Simulation summary

Within r2SCAN meta-GGA, the (510) facet of Sr$_{3}$Au$_{4}$Al$_{4}$ (Immm, orthorhombic) is found to have an electron work function of 3.23 eV.
The (100) facet of Fe$_{4}$Pt (I4/m, tetragonal) was studied in r2SCAN meta-GGA, where its electron work function equals 4.24 eV.
The (110) facet of Ag$_{2}$CuFeO$_{4}$ (P2/m, monoclinic) was studied in r²SCAN+U, where its electron work function equals 5.73 eV.
The (101) facet of Rh$_{2}$NbGa (I4/mmm, tetragonal) was studied in r2SCAN meta-GGA, where its electron work function equals 4.65 eV.
Within r2SCAN meta-GGA, the (01$\bar{1}$2) facet of Fe$_{8}$Al (R$\bar{3}$, rhombohedral) is found to have an electron work function of 4.18 eV.
Within r2SCAN meta-GGA, the (111) surface of Ba3CuGa2 (C2/c) is found to have an electron work function of 1.84 eV.
Within r2SCAN meta-GGA, the (10-10) intermetallic DyPt4In4 surface (P63/mmc) is found to have an electron work function of 3.94 eV.
Within r2SCAN meta-GGA, the (100) facet of NaCl-type TmBi is found to have an electron work function of 3.99 eV.
The (101) facet of PuSi (Pnma, orthorhombic) was studied in r2SCAN meta-GGA, where its electron work function equals 2.30 eV.
The (103) facet of Sc$_{4}$Ni$_{3}$Ru (P4/mmm, tetragonal) (treated as non-magnetic) was studied in r2SCAN meta-GGA, where its electron work function equals 3.51 eV.
The (112) facet of Sr$_{2}$Rh$_{2}$Zn (Immm, orthorhombic) was studied in r2SCAN meta-GGA, where its electron work function equals 3.13 eV.
Within r2SCAN meta-GGA, the (201) facet of ScNb$_{2}$Si$_{2}$ (P4/mbm, tetragonal) is found to have an electron work function of 4.06 eV.
Within GGA-PBEsol, the (10$\bar{1}$2) facet of CaHf$_{3}$N$_{4}$ (P6$_{3}$/mmc, hexagonal) is found to have an electron work function of 3.15 eV.
The (101) facet of Pd$_{5}$Au$_{2}$Sb (I4/mmm, tetragonal) was studied in r2SCAN meta-GGA, where its electron work function equals 4.83 eV.
Within r2SCAN meta-GGA, the (10$\bar{1}$1) facet of Nb$_{4}$SiC$_{2}$ (P6$_{3}$/mmc, hexagonal) is found to have an electron work function of 3.88 eV.
Within r2SCAN meta-GGA, the (123) surface of LiTa5Ru6 (Immm) is found to have an electron work function of 4.63 eV.
Within r2SCAN meta-GGA, the (131) surface of MgHf5N6 (C2/m) is found to have an electron work function of 1.94 eV.
Within r2SCAN meta-GGA, the (001) surface of Ba2PdCu (Pmmn) (another cut) is found to have an electron work function of 2.04 eV.
As measured, NbB2 (P6/mmm) has a work function of 3.65 eV (probably effective work function, thermionic emission). Within r²SCAN+rVV10, the (10-11) surface of AlB2-type NbB2 (P6/mmm) is found to have an electron work function of 4.44 eV.
The (11$\bar{3}$) facet of Tb$_{2}$Ir$_{2}$Pb (C2/c, monoclinic) was studied in r2SCAN meta-GGA, where its electron work function equals 3.73 eV.
The (10-1) surface of Sc6Se5 (C2/m) was studied in r²SCAN+rVV10, where its electron work function equals 3.18 eV.
The (110) facet of K$_{2}$Cu$_{2}$Te$_{5}$ (Cmcm, orthorhombic) was studied in r2SCAN meta-GGA, where its electron work function equals 4.31 eV.
The (21$\bar{3}$0) facet of ThFe$_{3}$Al$_{2}$ (P6/mmm, hexagonal) was studied in r2SCAN meta-GGA, where its electron work function equals 3.63 eV.
The (102) surface of Ca5Au3 (I4/mcm) was studied in r2SCAN meta-GGA, where its electron work function equals 2.90 eV.
Within r2SCAN meta-GGA, the (01$\bar{2}$) facet of Ni$_{7}$Pt$_{4}$ (P$\bar{1}$, triclinic) is found to have an electron work function of 4.85 eV.
The (112) facet of Hf$_{3}$Se (Cmcm, orthorhombic) was studied in r²SCAN+rVV10, where its electron work function equals 3.83 eV.
Within r²SCAN+rVV10, the (10$\bar{1}$4) facet of HgIn$_{2}$Te (R$\bar{3}$m, rhombohedral) is found to have an electron work function of 4.16 eV.
Within r2SCAN meta-GGA, the (001) facet of ordered RhIn$_{0.5}$Ga$_{0.5}$ (P4/mmm, tetragonal) is found to have an electron work function of 3.83 eV.
Within r2SCAN meta-GGA, the (100) facet of Pt$_{2}$Bi$_{5}$ (C2/c, monoclinic) is found to have an electron work function of 4.20 eV.
The (0001) facet of PbZr$_{4}$S$_{8}$ (R$\bar{3}$m, rhombohedral) was studied in r²SCAN+rVV10, where its electron work function equals 3.61 eV.
Within r²SCAN+rVV10, the (103) facet of NaSn$_{2}$Se$_{3}$ (Immm, orthorhombic) is found to have an electron work function of 4.58 eV.
Within r2SCAN meta-GGA, the (001) facet of CrB-type ZrAl (Cmcm, orthorhombic) is found to have an electron work function of 3.83 eV.